Crystal	Space group	System	Method	Remark	E_surf [J/m2]
BaCu2SiS4	#23	(011) face	r2SCAN	perhaps lowered by a distortion	0.41
Th2In	#140	(111) face	r2SCAN	-	1.18
Cs2Na2B10O17	#15	(110) face	r2SCAN	-	0.48
Sb2TeSe2	#12	(100) face	r2SCAN+rVV10	-	0.21
AgHg2BSe4	I-42m	(001) surface	r2SCAN+rVV10	may be polar	1.22
PbBi2Te4	#166	(0001) face	r2SCAN+rVV10	-	0.15
ThRu2Si2	I4/mmm	(105) surface	r2SCAN+rVV10	-	2.16
Th5Pd2	#15	(11-1) face	r2SCAN	-	1.17
inverse spinel Zn2SnO4	#74	(110) face	r2SCAN+rVV10	may be polar	1.77
Y2O2Te	I4/mmm	(103) surface	r2SCAN	-	0.80
Ni2GaS3	#9	(010) face, spin polarisation off	PBEsol	-	0.56
TlFeBr3	#62	(111) face	r2SCAN+rVV10	may be polar	0.34
Bi2TiO5	Cmc21	(100) surface	r2SCAN+rVV10	-	0.89
Al2TeS2	Cc	(201) surface	r2SCAN	-	0.31
half-Heusler HoPtSb	-	(111) face	r2SCAN+rVV10	may be polar	1.73
Ti10Ga3As3	#189	(0001) face	r2SCAN	-	1.71